Calculated properties

## amorphous SiO2 with 4.1 OH per nm², band of the rock of CH3 bonded to N (the lower in wavenumber of 2 such; one mode per cell) at the reacting site after the step (O)2Hf(NEtMe)2* + H2O → (O)2Hf(NEtMe)(OH)* + HNEtMe (earlier: Hf(NEtMe)4 binds at O-H and loses NEtMe as HNEtMe, then the grafted group loses NEtMe as HNEtMe to another O-H), 1.5 nm² cell
r²SCAN+rVV10 results
remark: not checked against measurements; one small patch, and a learned potential made the glass; the product may have lower forms
per-cell infrared absorption intensity for light polarized normal to the surface: 0.1 km/mol